Computed values

1. Bi2CoGaO6 [Cm]: r2SCAN+U energy above hull 46 meV/atom, density 8.10 g/cm³, formation energy with spin-orbit coupling -1.412 eV/atom